DFT results

r2SCAN meta-GGA gives CuZrHfSc (P4mm) a mean Bader effective charge Q_B of Sc of 1.26 e, a mean Bader effective charge Q_B of Hf of 0.59 e, a mean Bader effective charge Q_B of Zr of -0.14 e and a mean Bader effective charge Q_B of Cu of -1.53 e. r2SCAN meta-GGA gives InHo₂Ge₂ (P4/mbm) a mean Bader effective charge Q_B of Ho of 1.49 e, a mean Bader effective charge Q_B of In of -0.35 e and a mean Bader effective charge Q_B of Ge of -1.31 e. r²SCAN+rVV10 gives C2H5F6N2Sb (P21/c) a mean Bader effective charge Q_B of Sb of 3.40 e, a mean Bader effective charge Q_B of C of 0.71 e, a mean Bader effective charge Q_B of N of -1.19 e, a mean Bader effective charge Q_B of H of 0.38 e and a mean Bader effective charge Q_B of F of -0.72 e. r2SCAN meta-GGA gives Au₂Na₂P₂S₆ (C2) a mean Bader effective charge Q_B of Na of 0.89 e, a mean Bader effective charge Q_B of Au of 0.11 e, a mean Bader effective charge Q_B of P of 1.24 e and a mean Bader effective charge Q_B of S of -0.75 e. r²SCAN+rVV10 gives TlAsBr3 (C2/m) a mean Bader effective charge Q_B of Tl of 0.68 e, a mean Bader effective charge Q_B of As of 0.69 e and a mean Bader effective charge Q_B of Br of -0.45 e. r2SCAN meta-GGA gives NaAg(CN)2 (C2/c) a mean Bader effective charge Q_B of Na of 0.90 e, a mean Bader effective charge Q_B of Ag of 0.44 e, a mean Bader effective charge Q_B of C of 0.86 e and a mean Bader effective charge Q_B of N of -1.53 e. r2SCAN meta-GGA predicts that ZnCuIrLa (R3m) has a mean Bader effective charge Q_B of La of 1.51 e, a mean Bader effective charge Q_B of Ir of -1.39 e, a mean Bader effective charge Q_B of Cu of -0.29 e and a mean Bader effective charge Q_B of Zn of 0.18 e. r2SCAN meta-GGA gives AlSc₃O₆ (R3̄) a mean Bader effective charge Q_B of Sc of 2.09 e, a mean Bader effective charge Q_B of Al of 2.59 e and a mean Bader effective charge Q_B of O of -1.48 e. r²SCAN+rVV10 predicts that C₁₅H₈N₂OS (P2₁) has a mean Bader effective charge Q_B of C of 0.18 e, a mean Bader effective charge Q_B of H of 0.09 e, a mean Bader effective charge Q_B of O of -1.16 e, a mean Bader effective charge Q_B of N of -1.26 e and a mean Bader effective charge Q_B of S of 0.28 e. r2SCAN meta-GGA gives LiAsO3 (C2/c) a mean Bader effective charge Q_B of Li of 0.91 e, a mean Bader effective charge Q_B of As of 2.83 e and a mean Bader effective charge Q_B of O of -1.25 e. r²SCAN+rVV10 gives SeI₂Cl₆ (C2/c) a mean Bader effective charge Q_B of Se of 1.29 e, a mean Bader effective charge Q_B of I of 0.40 e and a mean Bader effective charge Q_B of Cl of -0.35 e. r2SCAN meta-GGA gives Cu₃LaSi (I4mm) a mean Bader effective charge Q_B of La of 1.55 e, a mean Bader effective charge Q_B of Cu of -0.38 e and a mean Bader effective charge Q_B of Si of -0.43 e. r2SCAN meta-GGA gives HfCu₂Li₂S₄ (C2/m) a mean Bader effective charge Q_B of Li of 0.91 e, a mean Bader effective charge Q_B of Cu of 0.46 e, a mean Bader effective charge Q_B of Hf of 2.20 e and a mean Bader effective charge Q_B of S of -1.23 e. r²SCAN+rVV10 predicts that MnLuCsS₃ (Cmcm) has a mean Bader effective charge Q_B of Cs of 0.82 e, a mean Bader effective charge Q_B of Lu of 1.97 e, a mean Bader effective charge Q_B of Mn of 1.12 e and a mean Bader effective charge Q_B of S of -1.30 e. r2SCAN meta-GGA gives Ni₃BaGe₂ (P6₃/mmc) a mean Bader effective charge Q_B of Ba of 1.19 e, a mean Bader effective charge Q_B of Ni of -0.19 e and a mean Bader effective charge Q_B of Ge of -0.31 e. r²SCAN+rVV10 gives NiNbTe₅ (Cmcm) a mean Bader effective charge Q_B of Ni of 0.04 e, a mean Bader effective charge Q_B of Nb of 1.27 e and a mean Bader effective charge Q_B of Te of -0.26 e. r2SCAN meta-GGA gives LaNiRhGaSn (P4/nmm) a mean Bader effective charge Q_B of La of 1.57 e, a mean Bader effective charge Q_B of Ni of -0.53 e, a mean Bader effective charge Q_B of Rh of -1.11 e, a mean Bader effective charge Q_B of Ga of 0.24 e and a mean Bader effective charge Q_B of Sn of -0.18 e. r2SCAN meta-GGA gives Na2HAt (P4/nmm) a mean Bader effective charge Q_B of Na of 0.85 e, a mean Bader effective charge Q_B of H of -0.82 e and a mean Bader effective charge Q_B of At of -0.88 e. r2SCAN meta-GGA gives CoRhPd2As2 (P-4m2) a mean Bader effective charge Q_B of Co of 0.20 e, a mean Bader effective charge Q_B of Rh of -0.25 e, a mean Bader effective charge Q_B of Pd of 0.00 e and a mean Bader effective charge Q_B of As of 0.03 e. r2SCAN meta-GGA gives MgNa₂GeO₄ (Pc) a mean Bader effective charge Q_B of Na of 0.87 e, a mean Bader effective charge Q_B of Mg of 1.74 e, a mean Bader effective charge Q_B of Ge of 2.42 e and a mean Bader effective charge Q_B of O of -1.48 e. r2SCAN meta-GGA predicts that ZnAg₂Sr₃Ba₃ (Amm2) has a mean Bader effective charge Q_B of Ba of 0.83 e, a mean Bader effective charge Q_B of Sr of 1.09 e, a mean Bader effective charge Q_B of Ag of -1.87 e and a mean Bader effective charge Q_B of Zn of -2.01 e. r²SCAN+U predicts that V₂GaO₄ (I4₁/amd) has a mean Bader effective charge Q_B of Ga of 1.93 e, a mean Bader effective charge Q_B of V of 1.75 e and a mean Bader effective charge Q_B of O of -1.36 e. r2SCAN meta-GGA gives Al₅Fe₂Ti (I4/mmm) a mean Bader effective charge Q_B of Ti of 0.86 e, a mean Bader effective charge Q_B of Fe of -1.08 e and a mean Bader effective charge Q_B of Al of 0.26 e. r2SCAN meta-GGA predicts that IrZrSi₂ (Cmcm) has a mean Bader effective charge Q_B of Zr of 1.64 e, a mean Bader effective charge Q_B of Ir of -2.60 e and a mean Bader effective charge Q_B of Si of 0.48 e.